First-principles data

DFT-r2SCAN predicts that a Si dangling bond (backed by three Si, a centre of the Pb family) with added NH2 near the interface of SiO2 on Si0.75Ge0.25(110) strained to Si (0.8 Å into the Si0.75Ge0.25 from interface 2) (remark: one site in one model; its depth differs with its charge; this method missed its lab check) has a N-H bond length (charge state 0) of 1.008 Å, a harmonic N-H stretch wavenumber (charge state 0) of 3593 cm-1, an anharmonic N-H stretch wavenumber (charge state 0) of 3447 cm-1, a harmonic N-D stretch wavenumber (charge state 0) of 2625 cm-1 and an anharmonic N-D stretch wavenumber (charge state 0) of 2547 cm-1.
DFT-r2SCAN predicts that an interfacial N dangling bond backed by two Si and one Al, with H added, in Si3N4 on the polar faces of Al0.25Ga0.75N (amorphous Si3N4 on Al0.25Ga0.75N(0001) (metal polarity), interface 1, 1.1 Å into the Si3N4) (remark: one site in one model; this method missed its lab check) has a N-H bond length (charge state 0) of 1.034 Å, a harmonic N-H stretch wavenumber (charge state 0) of 3246 cm-1, an anharmonic N-H stretch wavenumber (charge state 0) of 3075 cm-1, a harmonic N-D stretch wavenumber (charge state 0) of 2372 cm-1 and an anharmonic N-D stretch wavenumber (charge state 0) of 2280 cm-1.